Calculated properties

r²SCAN gives Ti as a dilute alloying solute in Hf2N3Y (space group P-3m1) an E_sol(Ti_Hf) of -1.29 eV, an E_sol(Ti_Hf) at the solubility limit of 0.37 eV and a ΔV per Ti-for-Hf substitution of -3.4 Å3.